How well do first-principles methods describe Pr3Si2 (P4/mbm)?

### Density
| source | value | notes |
|---|---|---|
| lab | 6.044 g/cm³ | X-ray |
| r²SCAN | 5.84 g/cm³ | calculated |